Simulation summary

scalar-relativistic r2SCAN run on isolated neutral Mg–Ag atom pair, lowest-lying state found, classical elastic scattering, repulsive part of the interaction, Mg initially at rest, vs. Ag lab kinetic energy (remark: not checked against measurements) finished: nuclear stopping cross section (at 544 eV) = 592 eV Å², nuclear stopping cross section (at 1631 eV) = 1060 eV Å², nuclear stopping cross section (at 5438 eV) = 1750 eV Å², nuclear stopping cross section (at 16314 eV) = 2500 eV Å²